DFT results

formula, symmetry, functional, net moment [μB per atom]
As2O5, "C2/c, No. 15", HSE06, 0.00